* rhombohedral Nb2Ti2CN3 (space group R-3m), spin-orbit: if heavy: r²SCAN logarithmic average phonon frequency ω_log in r2SCAN, including any spin-orbit correction 26.4 meV, clean-limit λL (r2SCAN, SOC-corrected where applicable) 46 nm, clean-limit coherence length (r2SCAN, with any SOC correction) 24 nm, superconducting gap variation across the Fermi surface (r2SCAN, SOC-corrected where applicable) 41 %, r2SCAN λ⟨ω²⟩ with spin-orbit correction where applied 1210 meV²
* Sc3TiN3 (space group Cm), spin-orbit: if heavy: r²SCAN logarithmic average phonon frequency ω_log in r2SCAN, including any spin-orbit correction 36.3 meV, clean-limit λL (r2SCAN, SOC-corrected where applicable) 79 nm, clean-limit coherence length (r2SCAN, with any SOC correction) 317 nm, superconducting gap variation across the Fermi surface (r2SCAN, SOC-corrected where applicable) 142 %, r2SCAN λ⟨ω²⟩ with spin-orbit correction where applied 736 meV²